crystal & space group & functional & lowest q = 0 optical phonon frequency ν$_{opt}$ (minus sign if imaginary) [1/cm] \\
\hline
HfTiNbGa & P4mm & PET-MAD-S 1.6 (machine-learned potential) & 114.7 \\
rhombohedral Nb$_3$Ta$_2$Mo$_2$ & R$\bar{3}$m, #166 & PET-OMAD-S (machine-learned potential) & 102.7 \\